| Formula | Symmetry | System | Method | Acoustic phonons' share of the holes' resistance, to the nearest 5% [%] | Holes' density-of-states mass on HSE06's bands [mₑ] |
|---|---|---|---|---|---|
| rhombohedral CsMgH$_3$ | R$\bar{3}$m | carriers: holes | PBEsol, with HSE06's band energies | 10 | 3.19 |
| NaScS2 | R-3m | carriers: holes | PBEsol, with HSE06's band energies | 0.0 | 0.98 |